Relaxed structures from a DFT study of Ga on Al's site at the Al core of the 90° Shockley partial in AlSb (F-43m)

They can include metastable forms and reference structures, such as a clean host or a free molecule. Learned potentials proposed many of the starting structures, and made any amorphous part.

The defect in the dipole's cell (Al287GaSb288), relaxed in r2SCAN:
576
Lattice="21.3824 -21.4636 0.0156 23.9224 21.4636 -0.0279 0 0 17.4789" pbc="T T T"
Sb 22.248 -18.338 0.013
Al 24.748 -17.435 0.015
Sb 24.636 -14.757 0.01
Sb 17.071 -14.742 0.012
Al 19.602 -13.848 0.014
Sb 11.959 -11.17 0.024
Sb 19.564 -11.167 0.01
Al 22.092 -10.279 0.008
Sb 22.127 -7.599 0.009
Sb 29.622 -7.618 0.001
Al 32.133 -6.757 0.023
Al 9.372 -6.665 0.019
Al 17.096 -6.689 0.001
Al 24.651 -6.702 0.005
Sb 32.193 -4.079 0.023
Sb 9.277 -3.987 0.02
Sb 24.782 -4.021 0.004
Al 4.174 -3.118 0.015
Al 19.793 -3.125 0.001
Al 27.308 -3.114 -0.004
Sb 20.168 -0.464 -0.003
Al 1.23 0.454 0.026
Sb 23.029 3.126 -0.001
Sb 38.587 3.09 0.014
Sb 15.633 3.26 0.003
Al 25.565 4.039 -0.001
Al 41.112 4.042 -0.008
Al 18.125 4.081 0.009
Sb 18.204 6.735 0.009
Sb 25.689 6.714 0.002
Sb 33.328 6.655 0.037
Al 20.704 7.615 0.002
Al 28.224 7.603 0.008
Al 35.872 7.583 0.004
Sb 13.216 10.248 -0.012
Sb 20.727 10.282 0.007
Sb 28.266 10.284 0.003
Al 15.718 11.116 0.03
Al 23.23 11.187 -0.002
Al 30.799 11.179 0.017
Sb 23.188 13.863 -0.006
Sb 30.772 13.864 -0.001
Al 18.183 14.67 -0.008
Al 25.699 14.761 -0.008
Sb 25.582 17.437 -0.018
Al 20.546 18.314 -0.017
Sb 3.781 -0.452 0.094
Al 8.662 0.431 0.063
Al 33.303 3.951 0.091
Sb 15.692 13.776 0.075
Al 34.713 -3.281 0.216
Al 15.098 0.672 0.32
Sb 35.246 -0.669 0.736
Al 12.733 0.663 1.402
Sb 37.892 -0.665 1.934
Sb 13.324 -3.889 2.02
Al 13.263 -6.594 2.118
Sb 31.343 -0.502 2.13
Al 26.473 0.466 2.108
Sb 11.956 3.173 2.055
Al 7.07 4.076 2.14
Ga 14.386 4.154 2.147
Al 9.477 7.63 2.12
Sb 18.487 -18.32 2.195
Al 21.002 -17.419 2.199
Sb 20.874 -14.746 2.195
Sb 28.367 -14.726 2.17
Al 15.756 -13.884 2.198
Al 23.388 -13.855 2.192
Sb 15.751 -11.182 2.19
Sb 23.345 -11.18 2.189
Sb 30.829 -11.181 2.167
Al 33.348 -10.364 2.183
Al 18.293 -10.277 2.197
Al 25.854 -10.278 2.19
Al 10.696 -10.228 2.213
Sb 33.337 -7.715 2.189
Sb 18.333 -7.588 2.203
Sb 25.882 -7.605 2.188
Sb 10.709 -7.515 2.201
Al 20.877 -6.702 2.195
Al 28.394 -6.724 2.182
Sb 5.493 -3.993 2.208
Sb 21.012 -4.021 2.2
Sb 28.493 -4.046 2.181
Al 38.258 -3.308 2.192
Al 31.004 -3.178 2.203
Al 15.97 -3.067 2.161
Al 23.556 -3.112 2.185
Al 8.02 -3.04 2.244
Sb 23.912 -0.445 2.168
Al 19.045 0.444 2.218
Al 42.792 0.477 2.154
Sb 4.609 3.116 2.182
Sb 19.299 3.117 2.191
Sb 26.838 3.131 2.172
Al 37.183 3.899 2.196
Al 21.807 4.027 2.19
Al 29.416 4.002 2.182
Sb 37.134 6.618 2.181
Sb 21.928 6.702 2.188
Sb 29.506 6.691 2.186
Sb 14.453 6.781 2.184
Al 16.963 7.601 2.194
Al 24.44 7.615 2.188
Al 32.061 7.568 2.231
Sb 16.973 10.259 2.21
Sb 24.483 10.293 2.186
Sb 32.092 10.275 2.201
Al 19.469 11.157 2.192
Al 27.004 11.195 2.187
Sb 19.429 13.826 2.192
Sb 26.979 13.877 2.181
Al 21.92 14.74 2.181
Al 29.505 14.788 2.186
Sb 21.8 17.414 2.169
Al 24.288 18.329 2.165
Sb 23.929 21.001 2.172
Al 35.83 -6.862 2.302
Sb 16.551 -0.448 2.255
Al 5.105 0.46 2.253
Sb 34.535 3.038 2.326
Sb 35.794 -4.21 2.428
Sb 7.706 -0.367 2.413
Al 33.79 0.458 2.66
Sb 12.773 -0.404 3.933
Al 38.904 0.457 4.237
Sb 14.507 -7.516 4.34
Al 12.166 -3 4.264
Sb 27.591 -0.454 4.332
Sb 41.489 -0.461 4.277
Al 30.096 0.463 4.259
Sb 15.549 3.118 4.302
Al 41.107 4.032 4.344
Al 10.748 4.117 4.264
Sb 10.723 6.773 4.293
Al 20.546 18.334 4.346
Sb 22.257 -18.333 4.382
Al 24.758 -17.432 4.384
Sb 17.069 -14.753 4.377
Sb 24.631 -14.762 4.377
Al 19.6 -13.858 4.378
Al 27.131 -13.867 4.37
Sb 11.961 -11.182 4.389
Sb 19.567 -11.178 4.375
Sb 27.078 -11.2 4.371
Al 22.094 -10.287 4.374
Al 29.582 -10.329 4.357
Al 14.488 -10.226 4.366
Sb 29.574 -7.675 4.367
Sb 22.131 -7.609 4.372
Al 32.094 -6.896 4.374
Al 17.072 -6.655 4.385
Al 24.651 -6.704 4.37
Al 9.454 -6.539 4.391
Sb 32.09 -4.26 4.364
Sb 39.483 -4.104 4.405
Sb 17.17 -3.967 4.394
Sb 24.778 -4.028 4.366
Sb 9.483 -3.808 4.394
Al 4.146 -3.131 4.381
Al 19.761 -3.105 4.382
Al 27.299 -3.127 4.362
Sb 3.777 -0.46 4.375
Al 15.271 0.431 4.406
Al 1.253 0.463 4.356
Al 22.711 0.457 4.39
Sb 23.044 3.125 4.37
Sb 30.665 3.096 4.394
Sb 38.563 3.117 4.362
Sb 8.25 3.257 4.355
Al 18.052 4.007 4.363
Al 25.581 4.036 4.36
Sb 33.323 6.643 4.443
Sb 18.17 6.681 4.376
Sb 25.705 6.717 4.366
Al 13.218 7.635 4.364
Al 20.675 7.582 4.371
Al 28.24 7.617 4.367
Al 35.873 7.569 4.374
Sb 13.209 10.285 4.372
Sb 20.712 10.254 4.371
Sb 28.292 10.308 4.366
Al 15.728 11.104 4.402
Al 23.215 11.171 4.371
Al 30.829 11.227 4.376
Sb 15.712 13.754 4.446
Sb 23.177 13.847 4.365
Sb 30.839 13.933 4.364
Al 18.184 14.689 4.386
Al 25.686 14.748 4.362
Sb 25.562 17.423 4.351
Sb 20.155 -0.445 4.453
Al 33.29 3.937 4.511
Al 34.51 -3.306 4.606
Al 8.825 0.666 4.696
Sb 34.008 -0.684 5.144
Al 11.186 0.653 5.78
Sb 31.35 -0.672 6.312
Sb 11.915 3.166 6.434
Sb 30.832 -11.185 6.541
Sb 15.771 -11.149 6.546
Al 13.259 -6.595 6.546
Sb 13.314 -3.887 6.539
Al 30.956 -3.303 6.537
Sb 37.899 -0.511 6.473
Al 26.458 0.483 6.54
Al 42.776 0.462 6.466
Al 14.408 4.037 6.505
Al 21.793 4.013 6.549
Sb 14.438 6.704 6.532
Al 9.484 7.619 6.495
Sb 26.968 13.857 6.545
Al 21.921 14.746 6.548
Al 29.491 14.761 6.543
Sb 21.803 17.425 6.534
Al 24.294 18.339 6.536
Sb 23.953 21.016 6.51
Sb 18.463 -18.332 6.56
Al 20.986 -17.432 6.566
Sb 20.862 -14.756 6.566
Sb 28.365 -14.72 6.571
Al 23.38 -13.867 6.564
Al 15.799 -13.837 6.562
Sb 23.334 -11.191 6.562
Al 18.311 -10.267 6.558
Al 25.843 -10.294 6.553
Al 33.341 -10.335 6.573
Al 10.697 -10.233 6.574
Sb 33.333 -7.684 6.584
Sb 18.35 -7.587 6.553
Sb 25.862 -7.624 6.557
Sb 10.708 -7.521 6.571
Al 35.839 -6.853 6.64
Al 28.375 -6.762 6.554
Al 20.89 -6.703 6.556
Sb 28.443 -4.096 6.555
Sb 5.467 -4.028 6.556
Sb 21.025 -4.027 6.551
Al 38.22 -3.193 6.567
Al 7.981 -3.063 6.559
Al 23.568 -3.118 6.554
Al 15.927 -3.031 6.6
Sb 23.936 -0.454 6.564
Al 4.892 0.45 6.603
Al 18.831 0.452 6.621
Sb 4.605 3.127 6.558
Sb 19.269 3.11 6.554
Sb 26.82 3.144 6.555
Al 29.381 4.035 6.553
Al 37.279 4.021 6.582
Al 7.076 4.083 6.568
Sb 21.921 6.692 6.554
Sb 29.494 6.715 6.56
Sb 37.193 6.705 6.558
Al 16.942 7.576 6.562
Al 24.437 7.6 6.55
Al 32.044 7.599 6.599
Sb 16.966 10.238 6.585
Sb 24.479 10.279 6.552
Sb 32.086 10.297 6.569
Al 19.467 11.133 6.557
Al 27.001 11.178 6.551
Sb 19.44 13.799 6.556
Sb 35.806 -4.2 6.719
Sb 7.379 -0.443 6.654
Sb 34.741 3.089 6.701
Sb 16.22 -0.359 6.766
Al 35.47 0.502 7.024
Sb 11.152 -0.43 8.294
Al 11.796 -3.028 8.625
Al 39.151 0.448 8.605
Al 30.356 0.458 8.615
Al 10.752 4.101 8.631
Sb 24.636 -14.758 8.749
Al 27.125 -13.82 8.742
Sb 27.092 -11.156 8.741
Al 14.499 -10.258 8.737
Al 22.092 -10.279 8.747
Al 29.604 -10.287 8.726
Sb 14.541 -7.565 8.708
Sb 22.127 -7.599 8.748
Sb 29.622 -7.618 8.74
Al 17.096 -6.687 8.741
Al 24.651 -6.701 8.745
Sb 39.475 -4.131 8.725
Sb 17.226 -4.01 8.734
Sb 24.782 -4.021 8.744
Al 19.793 -3.124 8.74
Al 27.309 -3.114 8.736
Sb 20.167 -0.464 8.736
Sb 27.764 -0.453 8.662
Sb 41.654 -0.468 8.686
Al 22.693 0.46 8.724
Sb 8.308 3.12 8.723
Sb 23.028 3.126 8.739
Sb 30.698 3.116 8.712
Sb 15.636 3.263 8.73
Al 25.565 4.039 8.739
Al 41.112 4.042 8.731
Al 18.128 4.08 8.742
Sb 18.204 6.736 8.748
Sb 25.689 6.715 8.742
Sb 10.715 6.754 8.677
Al 13.222 7.598 8.716
Al 20.704 7.615 8.741
Al 28.224 7.603 8.748
Al 35.872 7.584 8.743
Sb 13.215 10.25 8.726
Sb 20.727 10.282 8.746
Sb 28.266 10.284 8.743
Al 23.23 11.187 8.737
Sb 23.189 13.863 8.734
Sb 30.772 13.865 8.738
Al 18.183 14.67 8.732
Al 25.699 14.761 8.731
Sb 25.582 17.437 8.721
Al 20.546 18.314 8.722
Sb 22.248 -18.337 8.752
Al 24.749 -17.435 8.754
Sb 17.071 -14.742 8.752
Al 19.602 -13.848 8.753
Sb 11.959 -11.17 8.763
Sb 19.564 -11.167 8.75
Al 32.133 -6.758 8.762
Al 9.372 -6.665 8.758
Sb 32.193 -4.079 8.762
Sb 9.278 -3.987 8.759
Al 4.174 -3.118 8.754
Sb 3.781 -0.452 8.833
Al 8.662 0.431 8.802
Al 1.23 0.454 8.765
Sb 38.587 3.09 8.754
Al 33.303 3.951 8.831
Sb 33.328 6.655 8.777
Al 15.718 11.116 8.769
Al 30.799 11.18 8.756
Sb 15.692 13.776 8.815
Al 34.713 -3.281 8.955
Al 15.098 0.674 9.056
Sb 35.246 -0.669 9.476
Al 12.734 0.662 10.14
Sb 37.892 -0.665 10.674
Sb 13.324 -3.889 10.759
Al 26.472 0.467 10.848
Sb 11.942 3.171 10.796
Sb 18.487 -18.32 10.934
Al 21.003 -17.419 10.938
Sb 20.874 -14.746 10.934
Sb 28.367 -14.726 10.909
Al 15.756 -13.884 10.937
Al 23.388 -13.856 10.932
Sb 15.751 -11.182 10.93
Sb 23.345 -11.18 10.928
Sb 30.829 -11.181 10.907
Al 33.348 -10.363 10.922
Al 18.293 -10.276 10.937
Al 25.854 -10.278 10.929
Sb 33.337 -7.715 10.928
Sb 18.333 -7.587 10.942
Sb 25.882 -7.605 10.927
Sb 10.709 -7.515 10.94
Al 20.877 -6.701 10.934
Al 28.394 -6.724 10.922
Al 13.263 -6.593 10.857
Sb 5.493 -3.993 10.947
Sb 21.012 -4.02 10.94
Sb 28.493 -4.046 10.92
Al 38.258 -3.308 10.931
Al 31.004 -3.179 10.942
Al 15.97 -3.065 10.9
Al 23.555 -3.112 10.924
Sb 31.343 -0.502 10.87
Sb 23.912 -0.445 10.907
Al 42.792 0.477 10.893
Sb 4.608 3.116 10.922
Sb 19.297 3.118 10.929
Sb 26.837 3.131 10.912
Al 37.183 3.899 10.936
Al 21.806 4.027 10.929
Al 29.415 4.002 10.922
Al 7.069 4.076 10.88
Al 14.387 4.148 10.889
Sb 37.134 6.618 10.92
Sb 21.927 6.702 10.927
Sb 29.506 6.691 10.925
Sb 14.453 6.79 10.925
Al 9.477 7.63 10.859
Al 16.965 7.605 10.933
Al 24.44 7.615 10.927
Sb 16.975 10.261 10.949
Sb 24.483 10.293 10.926
Sb 32.092 10.275 10.941
Al 19.47 11.158 10.931
Al 27.004 11.195 10.926
Sb 19.43 13.827 10.931
Sb 26.98 13.877 10.92
Al 21.921 14.74 10.92
Al 29.505 14.788 10.926
Sb 21.8 17.414 10.908
Al 24.289 18.33 10.904
Sb 23.929 21.002 10.911
Al 10.696 -10.228 10.952
Al 35.831 -6.862 11.041
Al 8.021 -3.039 10.983
Sb 16.551 -0.446 10.993
Al 19.045 0.445 10.957
Al 5.105 0.46 10.992
Al 32.061 7.568 10.971
Sb 34.535 3.038 11.065
Sb 35.794 -4.21 11.168
Sb 7.706 -0.366 11.152
Al 33.79 0.458 11.399
Sb 12.774 -0.403 12.674
Al 12.166 -2.999 13.004
Sb 41.489 -0.46 13.016
Al 30.096 0.463 12.998
Al 38.904 0.458 12.976
Al 10.74 4.117 13.005
Sb 10.722 6.774 13.032
Sb 22.257 -18.333 13.122
Al 24.758 -17.432 13.124
Sb 17.069 -14.753 13.116
Sb 24.631 -14.762 13.117
Al 19.6 -13.858 13.117
Al 27.131 -13.867 13.11
Sb 11.961 -11.181 13.129
Sb 19.567 -11.178 13.115
Sb 27.078 -11.2 13.11
Al 22.094 -10.287 13.113
Al 29.582 -10.329 13.097
Al 14.489 -10.226 13.105
Sb 29.574 -7.675 13.106
Sb 22.131 -7.609 13.112
Sb 14.507 -7.516 13.079
Al 32.094 -6.896 13.114
Al 17.072 -6.654 13.124
Al 24.651 -6.704 13.109
Al 9.454 -6.539 13.13
Sb 32.09 -4.26 13.103
Sb 39.483 -4.104 13.145
Sb 17.17 -3.966 13.134
Sb 24.778 -4.028 13.105
Sb 9.483 -3.808 13.133
Al 4.146 -3.13 13.121
Al 19.761 -3.105 13.121
Al 27.299 -3.127 13.101
Sb 3.777 -0.46 13.115
Sb 27.591 -0.455 13.071
Al 1.253 0.463 13.095
Al 22.711 0.457 13.13
Sb 15.554 3.112 13.056
Sb 23.042 3.125 13.11
Sb 30.665 3.096 13.133
Sb 38.563 3.117 13.101
Sb 8.244 3.256 13.097
Al 18.055 4.007 13.106
Al 25.579 4.036 13.1
Al 41.107 4.032 13.084
Sb 18.17 6.681 13.116
Sb 25.704 6.717 13.105
Al 13.216 7.64 13.105
Al 20.675 7.582 13.11
Al 28.24 7.617 13.106
Al 35.873 7.569 13.114
Sb 13.208 10.288 13.113
Sb 20.712 10.254 13.111
Sb 28.292 10.308 13.106
Al 15.728 11.105 13.142
Al 23.215 11.171 13.11
Al 30.829 11.227 13.116
Sb 23.177 13.847 13.105
Sb 30.839 13.933 13.104
Al 18.184 14.69 13.126
Al 25.686 14.749 13.102
Sb 25.562 17.423 13.091
Al 20.546 18.335 13.086
Sb 20.154 -0.444 13.193
Al 15.274 0.426 13.151
Sb 33.323 6.643 13.183
Sb 15.712 13.755 13.186
Al 34.51 -3.306 13.346
Al 33.29 3.937 13.251
Al 8.825 0.666 13.436
Sb 34.008 -0.684 13.883
Al 11.185 0.653 14.52
Sb 31.351 -0.672 15.051
Sb 37.899 -0.511 15.213
Al 42.776 0.462 15.206
Sb 11.914 3.167 15.172
Al 9.484 7.62 15.234
Sb 23.954 21.016 15.25
Sb 18.463 -18.332 15.299
Al 20.986 -17.432 15.305
Sb 20.862 -14.756 15.306
Sb 28.365 -14.719 15.311
Al 23.38 -13.867 15.304
Al 15.799 -13.837 15.301
Sb 23.334 -11.191 15.302
Sb 30.832 -11.184 15.281
Sb 15.771 -11.149 15.286
Al 18.311 -10.267 15.298
Al 25.843 -10.294 15.293
Al 33.341 -10.334 15.315
Al 10.697 -10.233 15.313
Sb 33.333 -7.683 15.324
Sb 18.35 -7.587 15.292
Sb 25.862 -7.624 15.297
Sb 10.708 -7.521 15.311
Al 28.375 -6.762 15.294
Al 20.89 -6.702 15.296
Al 13.259 -6.595 15.286
Sb 28.443 -4.096 15.295
Sb 5.467 -4.028 15.296
Sb 21.025 -4.027 15.291
Sb 13.314 -3.887 15.278
Al 30.956 -3.303 15.277
Al 38.22 -3.193 15.307
Al 7.981 -3.063 15.299
Al 23.568 -3.118 15.293
Al 15.927 -3.033 15.342
Sb 23.936 -0.454 15.303
Al 4.892 0.45 15.343
Al 26.458 0.482 15.28
Sb 4.604 3.127 15.299
Sb 19.267 3.11 15.297
Sb 26.82 3.144 15.294
Al 14.407 4.036 15.256
Al 21.791 4.013 15.29
Al 29.381 4.035 15.292
Al 37.279 4.021 15.322
Al 7.075 4.084 15.311
Sb 14.438 6.704 15.272
Sb 21.92 6.693 15.294
Sb 29.494 6.715 15.3
Sb 37.193 6.705 15.297
Al 16.942 7.576 15.302
Al 24.437 7.6 15.29
Al 32.044 7.599 15.338
Sb 16.966 10.239 15.324
Sb 24.479 10.279 15.292
Sb 32.086 10.297 15.308
Al 19.467 11.133 15.297
Al 27 11.178 15.291
Sb 19.44 13.799 15.295
Sb 26.968 13.857 15.284
Al 21.921 14.746 15.287
Al 29.491 14.761 15.283
Sb 21.803 17.425 15.274
Al 24.294 18.339 15.275
Al 35.839 -6.853 15.38
Sb 7.379 -0.444 15.394
Al 18.832 0.452 15.362
Sb 34.741 3.089 15.441
Sb 35.806 -4.199 15.458
Sb 16.221 -0.362 15.509
Al 35.47 0.502 15.763
Sb 11.152 -0.43 17.035
Al 39.151 0.448 17.345
Sb 14.54 -7.566 17.448
Al 11.795 -3.028 17.365
Sb 27.764 -0.453 17.401
Sb 41.654 -0.468 17.426
Al 30.356 0.458 17.354
Al 10.757 4.103 17.372
Sb 10.715 6.755 17.417
Al 27.124 -13.82 17.482
Sb 27.091 -11.156 17.481
Al 14.499 -10.258 17.476
Al 29.604 -10.287 17.466
Sb 39.475 -4.131 17.464
Sb 17.227 -4.013 17.475
Al 22.693 0.46 17.463
Sb 8.312 3.12 17.465
Sb 30.698 3.116 17.451
Al 13.222 7.594 17.456
